Compound, System, Method, Remark, Density [g/cm³], Effective polar phonon frequency [cm-1]
tetragonal (P42/nmc) HfO2 with Ga on 18.8% of the cation sites and compensating vacancies on 4.69% of the O sites, "stress-free, one quasi-random Hf26Ga6O61 cell", r2SCAN+rVV10, "the tetragonal cell is distorted, and is tetragonal only on average", 9.581, 279